Task: estimate the HSE06 result for IrN2 in P21/c.
Answer: average N nearest-neighbor distance 1.413 angstrom